{"formula": "Mo2C (111) (Pbcn)/As (0001) (R-3m) interface", "xc": "r2SCAN+rVV10", "work of separation [J m-2]": 2.42, "closest atomic contact across the interface [Å]": 2.47, "Φ(Mo2C) − Φ(As) [eV]": -0.28}
{"formula": "Cu3Au (111) in contact with ZrO2 (101) (tetragonal zirconia type)", "xc": "r2SCAN+rVV10", "interlayer distance at the interface [Å]": 2.06}
{"formula": "junction between Ga0.8125Al0.1875N and Ga0.625Al0.375N, pseudomorphic on AlN(0001)", "xc": "HSE06 + spin-orbit coupling", "remark": "this method failed a lab check: barrier for holes", "VBO (Ga0.8125Al0.1875N − Ga0.625Al0.375N) [eV]": 0.153}
{"formula": "BaSiN2 (010) (Cmce)/LaAlO3 (110) (Pm-3m)", "xc": "r2SCAN+rVV10 with HSE06 band edges", "VBO (BaSiN2 − LaAlO3) [eV]": 4.24, "CBO (BaSiN2 − LaAlO3) [eV]": 3.50}
{"formula": "TaSi2(10-10)/Si(001) interface with As substituted for Si", "case": "1.12 x 10^14 cm^-2", "xc": "DFT (r2SCAN)", "remark": "the contact is strongly strained; an idealized interface; this method failed its lab check", "energy at the Si site in bulk TaSi2 relative to the main interface site [eV]": 1.01}
{"formula": "Bi2Se3/MoSi2N4 bilayer", "xc": "r2SCAN+rVV10", "interlayer binding energy [meV Å⁻²]": 15.91, "van der Waals gap [Å]": 3.38, "potential step due to the interface dipole [eV]": 0.122}
{"formula": "1L HfS2 on a Ta (110) electrode", "xc": "r2SCAN+rVV10", "remark": "the sheet didn't stay whole", "Wad (unrelaxed) [J m-2]": 2.820, "equilibrium interlayer distance deq [Å]": 1.95, "contact work function [eV]": 4.988, "vacuum level (VL) shift due to the added sheet [eV]": -0.015}
{"formula": "AlN (10-10) (P63mc)/AlF3 (01-12) (R-3c)", "xc": "r2SCAN+rVV10 with HSE06 band edges", "VBO (AlN − AlF3) [eV]": 4.26, "CBO (AlN − AlF3) [eV]": -0.84}
{"formula": "ScN (100) (Fm-3m)/AlGaN2 (010) (Pmc21) [wurtzite (10-10)]", "xc": "r2SCAN+rVV10 with HSE06 band edges", "VBO (ScN − AlGaN2) [eV]": 1.78, "CBO (ScN − AlGaN2) [eV]": -1.68}
{"formula": "SmRh (110) (Pm-3m)/ZnFe2O4 (110) (Fd-3m) interface", "xc": "r2SCAN+rVV10", "closest atomic contact across the interface [Å]": 2.13, "interface dipole potential step ΔV [eV]": -1.54}
{"formula": "crystalline W3ZrC4 on amorphous ZrO2 with 7 O/nm² between them", "xc": "r2SCAN with HSE06 band edges", "remark": "a learned potential made the glass; doubtful", "barrier height ΦBp [eV]": 3.842}
{"formula": "F interstitial at the NiGe(101)/Ge(111) interface", "case": "1.79 x 10^14 cm^-2", "xc": "DFT (r2SCAN)", "remark": "another sort of site lies lower; the Fermi level reaches a band edge; an idealized interface; this method failed its lab check", "electron barrier change due to interface doping, ΦBn(doped) − ΦBn(clean) [eV]": 0.12}
{"formula": "InGaO3 (11-20) (P63/mmc)/ScF3 (110) (Pm-3m) interface", "xc": "r2SCAN+rVV10", "work of separation [J m-2]": 1.27, "closest atomic contact across the interface [Å]": 1.85, "interface dipole potential step ΔV [eV]": -2.95}
{"formula": "1L WSe2 on an Al (110) electrode", "xc": "r2SCAN+rVV10 with HSE06 band edges", "remark": "this method failed a lab check: a barrier's change between two contacts, against spectra", "barrier height ΦBn [eV]": 0.604, "barrier height ΦBp [eV]": 1.146}
{"formula": "amorphous SiO2/largely crystalline HfO2 stack with an B–Zr oxide layer, 75% B and 25% Zr", "xc": "DFT (r2SCAN)", "remark": "a learned potential made the glass", "threshold-voltage change (ΔVTH) [V]": -0.006, "thickness gain [Å]": 2.335, "energy difference ΔE per cation relative to the parent oxide crystal [eV]": 0.162}
{"formula": "Ho (10-10) (P63/mmc)/Al2O3 (100) (C2/m) interface", "xc": "r2SCAN+rVV10", "remark": "this method failed a lab check: work of separation", "work of separation [J m-2]": 1.01}
{"formula": "ZrTe3 (001) (P21/m)/Gd2Ti2O7 (110) (Fd-3m) interface", "xc": "r2SCAN+rVV10", "closest atomic contact across the interface [Å]": 2.09, "interface dipole potential step ΔV [eV]": 1.47}
{"formula": "amorphous La0.5Sm0.5O1.09N0.27 on Si", "xc": "r2SCAN with hybrid band edges", "remark": "a learned potential made the glass; this method failed its lab check; 4f levels left out", "CBO (La0.5Sm0.5O1.09N0.27 − Si) [eV]": 1.211, "VBO (Si − La0.5Sm0.5O1.09N0.27) [eV]": 1.074}
{"formula": "Ni4B3/Ge (110) interface", "xc": "r2SCAN with HSE06 band edges", "remark": "this method failed its lab check", "barrier height ΦBn [eV]": 0.54, "barrier height ΦBp [eV]": 0.11}
{"formula": "crystalline Zr3WN4 on amorphous HfO2 with 2 O/nm² between them", "xc": "r2SCAN with HSE06 band edges", "remark": "a learned potential made the glass; doubtful", "barrier height ΦBp [eV]": 4.147}
{"formula": "Zr2Ga/6H-SiC (0001) interface", "xc": "r2SCAN with HSE06 band edges", "remark": "this method failed its lab check", "barrier height ΦBn [eV]": 0.76, "barrier height ΦBp [eV]": 2.15}
{"formula": "HfMo2 on GaN(000-1)", "xc": "DFT (r2SCAN)", "interfacial energy per unit area (γ_int) [J m-2]": 0.29}
{"formula": "Pd (111) in contact with rhombohedral oxyfluoride-structured YOF (0001)", "xc": "r2SCAN+rVV10", "remark": "this method failed a lab check: a work of adhesion's change between two substrates", "work of separation [J m-2]": 0.60, "W_adh (upper limit 2 × metal surface energy) [J m-2]": 0.60, "contact angle θ [deg]": 133}
{"formula": "Zn(0001) on TaN-ended Ta2N(−12−11) (ε-Fe2N structure)", "xc": "r2SCAN+rVV10", "work of separation [J m-2]": 2.56, "contact angle θ [deg]": 0, "interlayer distance at the interface [Å]": 2.16}